First-principles data

We ran DD-RSH-CAM on antisite arsenic on the silver sublattice in K2AgAs3Se6 (space group #14) (remark: further charges may be stable) and found that its transition level above valence band (+2/0) is 1.05 eV and its transition level below conduction band (+2/0) is 1.51 eV.
We ran r2SCAN with HSE06 band edges on a substitutional fluorine impurity at the oxygen site in Al4TiO8 (space group #12) (site multiplicity 4, Wyckoff letter i, coordinates 0.17, 0, 0.23) (remark: further charges may be stable; Its formation energy is below zero at every Fermi level, so either the crystal takes up this defect in bulk, or a competing phase that would limit it isn't listed) and found that its zero phonon line (hole capture at charge 0) is 3.26 eV, its relaxation energy (hole capture at charge 0) is 0.87 eV, its mean phonon energy (hole capture at charge 0) is 90 meV, its lower bound on the Huang Rhys factor (hole capture at charge 0) is 9.7, its classical barrier to nonradiative capture (hole capture at charge 0) is 1.63 eV and its emission peak if radiative (hole capture at charge 0) is 2.38 eV.
When antisite arsenic on the silicon sublattice in CdSiAsP (space group #9) is calculated with HSE06 hybrid DFT, the transition level above valence band (+1/0) is 1.26 eV, the transition level below conduction band (+1/0) is 0.56 eV, the transition level above valence band (0/-1) is 1.56 eV and the transition level below conduction band (0/-1) is 0.26 eV.
We ran r2SCAN with HSE06 band edges on a substitutional silicon impurity at the aluminum site in Ag2Al2SeS3 (space group #5) (growth conditions giving the lowest defect formation energy) and found that its formation energy with Fermi level in mid gap is 0.58 eV.
We ran HSE06 hybrid DFT on Ba5CaTe6(131) surface (space group #12) (terminated by Te over Ba5CaTe4, from the bulk band edges) and found that its electron affinity is 2.5 eV.
We ran r2SCAN meta-GGA on Ti6N(0001) surface (space group #162) (terminated by 3 Ti over N) and found that its tensile surface stress averaged over directions is 1.3 N/m.
We ran HSE06 hybrid DFT on the silicon-vacancy pair (Si_In–V_In) in zinc blende InP (remark: Si_In–v_In can rearrange into a lower defect; v_In can rearrange into a lower defect) and found that its binding energy (positive if they attract) (Si_In(+1) + v_In(-1) → Si_In–v_In(0)) is 0.53 eV, its binding energy (positive if they attract) (Si_In(+1) + v_In(-2) → Si_In–v_In(-1)) is 0.73 eV and its binding energy (positive if they attract) (Si_In(+1) + v_In(-3) → Si_In–v_In(-2)) is 0.94 eV.
When a dilute substitutional nitrogen impurity at the boron site in Ta5B6 (space group #65) is calculated with r2SCAN meta-GGA (remark: with a chemical potential of -0.49 eV for the replaced atom), the heat of solution from its element is 1.21 eV.